Simulation summary

## amorphous-phase Ga₂O₃, Ga atom (bonded to 4 O; 2.53 Å from the defect) at an O vacancy (charge +2; the missing O was bonded to 2 Ga; nearest metals Ga at 2.5 Å, Ga at 2.9 Å, Ga at 3.2 Å, Ga at 3.4 Å and Ga at 3.6 Å)
r²SCAN results
remark: such values missed their lab check; a learned potential made the glass; includes a lasting rearrangement of the glass
quadrupole coupling C_Q of ⁷¹Ga: 12.6 MHz
field-gradient asymmetry η: 0.85